Calculated properties

We ran ωB97X-D3(BJ) on the reactant complex of the gas-phase protolysis NiCl2 + (CH3)3CNH2 → Ni((CH3)3CNH)Cl + HCl (triplet) and found that its r(Ni–Cl) of the scissile bond is 2.15 Å, its Mayer bond index of the Ni-Cl bond that the reaction cleaves is 0.94, its r(H–N) of the scissile bond is 1.02 Å, its Mayer bond index of the H-N bond that the reaction cleaves is 0.96, its Ni–N separation for the bond created by the reaction is 2.03 Å and its bond order (Mayer) of the Ni–N bond formed on going from reactants to products is 0.50.